DFT results

HSE06+SOC gives electrons as charge carriers in ordered Mg0.25Cd0.75O (P-43m, #215) a Seebeck coefficient at 300 K (doping 1e+18 per cm³) of -312 μV/K, a Seebeck coefficient at 300 K (doping 1e+19 per cm³) of -135 μV/K and a Seebeck coefficient at 300 K (doping 1e+20 per cm³) of -37 μV/K.
PBEsol+SOC predicts that Rh6SnSb (Fm-3m, #225) has a superconducting temperature at other mu star (0.10) of 0.86 K and a superconducting temperature at other mu star (0.16) of 0.13 K.